Simulation summary

According to HSE06, migration of the hydrogen interstitial in orthorhombic YF3 [Pnma] (charge state -1) has a migration barrier (in all three dimensions) of 0.46 eV. At the r2SCAN with HSE06 band edges level, a P_C center in 2H-SiC (under the most favorable growth conditions for the defect) (remark: further charges may be stable) shows a formation energy with Fermi level in mid gap of 1.67 eV. According to r²SCAN, Mo3Al8 [C2/m] has a nearest neighbours (Mo–Al) of 2.54 Å and a nearest neighbours (Al–Al) of 2.65 Å. At the r2SCAN with HSE06 band edges level, a Vac_O center in scheelite-type CaSeO4 (in equilibrium with the host's decomposition products) (remark: further charges may be stable) shows a formation energy with Fermi level at valence band top (charge +2) of -2.61 eV, a formation energy with Fermi level at valence band top (charge +1) of -0.92 eV and a formation energy with Fermi level at valence band top (charge 0) of 0.60 eV. According to HSE06, Cd2GeP4 (001) [Pnma] (terminated by 2 P over 2 Cd, from the bulk band edges) has an ionization energy of 5.12 eV. According to r2SCAN with HSE06 band edges, a Ba_Cu center in BaCu2GeS4 [P3_121] (under the most favorable growth conditions for the defect) (remark: further charges may be stable) has a formation energy with Fermi level at valence band top (charge +1) of 1.41 eV, a formation energy with Fermi level at valence band top (charge 0) of 3.29 eV and a formation energy with Fermi level at valence band top (charge -1) of 5.00 eV. According to r2SCAN with HSE06 band edges, Ce on Al's site in wurtzite AlN [P63mc] has a zero phonon line (hole capture at charge 0) of 2.96 eV, a relaxation energy (hole capture at charge 0) of 0.56 eV, a mean phonon energy (hole capture at charge 0) of 85 meV, a lower bound on the Huang Rhys factor (hole capture at charge 0) of 6.7, a classical barrier to nonradiative capture (hole capture at charge 0) of 2.54 eV and an emission peak if radiative (hole capture at charge 0) of 2.39 eV. According to r²SCAN, the C_O-F_i associate in m-HfO2 (remark: C_O–F_i(+4) can rearrange into a lower defect; C_O–F_i(+3) can rearrange into a lower defect; C_O–F_i can rearrange into a lower defect) has a transition level above valence band (+4/+3) of 1.08 eV.